Simulation summary

- Li<sub>2</sub>MgNi<sub>3</sub>H<sub>9</sub> (P-3m1): RPA@r2SCAN excess enthalpy over a mechanical mixture of Pm-3m LiNiH<sub>3</sub> and Pm-3m MgNiH<sub>3</sub> -32.24 meV per atom